With DFT-r2SCAN, we obtain for Cd2OS (No. 62) a heat of formation of -0.94 eV atom⁻¹.